First-principles data

With GGA-PBE, we obtain for the (001) face of NbWSi₄ (I4₁/amd) (slab thickness = 16.0 Å) a work function of 4.26 eV.

Calculations on the (100) face of WHf (Cmmm) (slab thickness = 10.0 Å) with GGA-PBE yield a work function of 3.67 eV.

With GGA-PBEsol, we obtain for the (010) face of W₄Ti (Fmmm) (slab thickness = 9.0 Å) a calculated band gap of 0.00 eV.

With r²SCAN, we obtain for the point defect Vac_Hf[0] (next to 3 C and 3 N) in Hf₄CN₃ (R-3m) (32-atom simulation cell, with respect to the elemental phases) a formation energy of 4.54 eV.

With revPBE, we obtain for the (010) surface of TiPdSi2 (Pmc21) (9.5 Å film) (remark: doubtful: it includes the strain energy of another functional's geometry) a surface energy of 1.18 J/m2.

Calculations on ZnSn₂MgO₄ (Cmmm) with WC yield a density of states within about 0.4 eV of the Fermi level of 0.138 states/eV per atom.

Calculations on Cu5SbAsO10 (P1) with r²SCAN (remark: doubtful) yield a calculated band gap of 0.64 eV.

With GGA-PBEsol, we obtain for ordered Zr₀.₅Hf₀.₅N (P4/mmm) a volume of 11.6 Å³/atom.

With GGA-PBE, we obtain for the point defect In_Li in beta-AlLi (Fd-3m) (1 out of 16) a lattice constant a of 6.417 Å, a mean distance from the doped site to its 8 nearest neighbours of 2.841 Å and a change in volume per atom of 3.022 %.

Calculations on Al₃Cu (Pm-3m) with GGA-PBE yield a volume of 15.2 Å³/atom.

Calculations on the (11-20) face of ordered Mg₀.₅Zn₀.₅O (P3m1) (slab thickness = 4.9 Å) with optB86b-vdW (remark: doubtful: it includes the strain energy of another functional's geometry) yield a surface energy of 1.43 J/m2.

Calculations on the (11-20) face of ordered Cd₀.₅Zn₀.₅Te (R3m) (slab thickness = 8.9 Å) with PBE0@PBE yield an ionization energy of 6.09 eV.

Calculations on the point defect Bi_Se (next to 3 Mo) in MoNbSe₄ (P-6m2) (25% Bi-doped) with r²SCAN+D3(BJ) yield a density of states within about 0.4 eV of the Fermi level of 0.678 states/eV per atom.

With PET-OMat-S (machine-learned potential), we obtain for the (100) surface of CeNi2SiGe (I4mm) (6.1 Å film) a surface energy of 1.42 J/m2.

Calculations on a neutral As vacancy in rock-salt LaAs (Fm-3m) (54-atom cell, As-rich) with GGA-PBE (remark: doubtful: it includes the strain energy of another functional's geometry) yield a formation energy of 2.88 eV.

With GGA-PBEsol, we obtain for the (001) face of Al₄Ni₃ (C2/m) (slab thickness = 4.5 Å) a surface energy of 1.64 J/m2.

Calculations on the (110) face of CsCl-type TiRu (slab thickness = 6.5 Å) with BLYP yield a density of states within about 0.2 eV of the Fermi level of 0.758 states/eV per atom.

Calculations on the (010) face of WTa (Cmmm) (slab thickness = 11.5 Å) with GGA-PBE yield a work function of 4.76 eV.

Calculations on a slab model of the (11-20) surface of AlGaInAs₃ (roughly 8 angstroms thick, using the ordered phase's crystallographic axes, outermost arsenic atoms replaced by phosphorus) with PBE+D3 yield an electron affinity of 4.03 eV.

Calculations on Al₄ZnMgO₈ (F-43m) with GGA-PBEsol yield a static dielectric constant of 8.5.

With r²SCAN, we obtain for a 2D form of 2H-WTe₂ (P6₃/mmc) (3 monolayers) a calculated smallest direct gap of 1.145 eV.

With GGA-PBE, we obtain for the (10-10) surface of hcp Hf (P63/mmc) (8.2 Å film) a work function of 3.93 eV. When Hf (P63/mmc) is measured, the work function is 3.9 eV (commercially pure, 0.2-3% Zr).

Calculations on the (11-20) face of GeSiCSn (P3m1) (slab thickness = 3.7 Å) with RPBE (remark: doubtful: it includes the strain energy of another functional's geometry) yield a surface energy of 0.61 J/m2.

With GGA-PBEsol, we obtain for the (111) surface of Pt (Fm-3m) (20.5 Å film) a surface energy of 1.88 J/m2. Experiment gives Pt (Fm-3m) a mean surface energy of 2.28 J/m² (solid at melting point).